Computed values

| compound | symmetry | theory | remark | result |
|---|---|---|---|---|
| strontium manganese platinum silicide Sr2MnPt4Si3 | P-4m2 | r²SCAN | - | stiffness matrix element C11 173 GPa; stiffness matrix element C12 84.8 GPa; stiffness matrix element C13 103 GPa; stiffness matrix element C33 174 GPa; stiffness matrix element C44 57.3 GPa; stiffness matrix element C66 17.3 GPa |
| barium palladium phosphide BaPd4P2 | Cmmm | r²SCAN | - | stiffness matrix element C44 37.0 GPa; stiffness matrix element C55 7.7 GPa; stiffness matrix element C66 33.8 GPa |
| Sc3SbP | Pmmn | r²SCAN | - | stiffness matrix element C44 15.7 GPa; stiffness matrix element C55 64.6 GPa; stiffness matrix element C66 56.4 GPa |
| Ag2Al2Se3S | C2 | r²SCAN | - | stiffness matrix element C11 86.5 GPa; stiffness matrix element C12 54.0 GPa; stiffness matrix element C13 42.0 GPa; stiffness matrix element C22 82.7 GPa; stiffness matrix element C23 49.3 GPa; stiffness matrix element C33 67.2 GPa |
| CsCeP2S6 | P21/c | r²SCAN+rVV10 | - | stiffness matrix element C46 -4.7 GPa |
| rubidium chromium uranium oxide RbCrUO6 | P21/c | r²SCAN+U | - | stiffness matrix element C44 38.4 GPa; stiffness matrix element C55 16.8 GPa; stiffness matrix element C66 15.5 GPa; stiffness matrix element C15 -1.6 GPa; stiffness matrix element C25 -9.7 GPa; stiffness matrix element C35 -19.6 GPa |
| Mn2Co4GaAl intermetallic | P4/mmm | r²SCAN | - | stiffness matrix element C11 375 GPa; stiffness matrix element C12 51.4 GPa; stiffness matrix element C13 154 GPa; stiffness matrix element C33 274 GPa; stiffness matrix element C44 162 GPa; stiffness matrix element C66 60.2 GPa |
| titanium niobium carbide TiNb2C2 | C2/c | r²SCAN | - | stiffness matrix element C44 117 GPa; stiffness matrix element C55 122 GPa; stiffness matrix element C66 88.9 GPa; stiffness matrix element C15 6.3 GPa; stiffness matrix element C25 -34.8 GPa; stiffness matrix element C35 8.9 GPa |
| RhPb2 intermetallic | I4/mcm | r²SCAN | - | stiffness matrix element C11 154 GPa; stiffness matrix element C12 62.4 GPa; stiffness matrix element C13 62.7 GPa; stiffness matrix element C33 144 GPa; stiffness matrix element C44 23.0 GPa; stiffness matrix element C66 41.4 GPa |
| barium bismuth platinum oxide Ba2BiPtO6 | Fm-3m | r²SCAN | - | stiffness matrix element C11 215 GPa; stiffness matrix element C12 21.4 GPa; stiffness matrix element C44 52.3 GPa |
| Y2Au4Zn3In intermetallic | P-4m2 | r²SCAN | elastically unstable | stiffness matrix element C11 81.3 GPa; stiffness matrix element C12 118 GPa; stiffness matrix element C13 98.0 GPa; stiffness matrix element C33 142 GPa; stiffness matrix element C44 32.7 GPa; stiffness matrix element C66 35.0 GPa |
| YCu4ZnGa2 | R-3m | r²SCAN | - | stiffness matrix element C11 190 GPa; stiffness matrix element C12 94.1 GPa; stiffness matrix element C13 68.1 GPa; stiffness matrix element C33 133 GPa; stiffness matrix element C44 36.7 GPa; stiffness matrix element C14 -23.5 GPa |
| cobalt gold selenide CoAuSe2 | R-3m | r²SCAN | - | stiffness matrix element C11 135 GPa; stiffness matrix element C12 44.9 GPa; stiffness matrix element C13 59.7 GPa; stiffness matrix element C33 307 GPa; stiffness matrix element C44 15.9 GPa; stiffness matrix element C14 0.5 GPa |
| NiSbP2O8 | P21/m | r²SCAN+U | - | stiffness matrix element C46 4.3 GPa |
| KVO2(SeO4)·H2O | P21/c | r²SCAN | - | stiffness matrix element C44 16.9 GPa; stiffness matrix element C55 21.0 GPa; stiffness matrix element C66 16.0 GPa; stiffness matrix element C15 -6.9 GPa; stiffness matrix element C25 -6.2 GPa; stiffness matrix element C35 -4.8 GPa |
| chromium zirconium tantalum oxide CrZrTaO6 | P42nm | r²SCAN+U | - | stiffness matrix element C11 284 GPa; stiffness matrix element C12 196 GPa; stiffness matrix element C13 156 GPa; stiffness matrix element C33 462 GPa; stiffness matrix element C44 106 GPa; stiffness matrix element C66 215 GPa |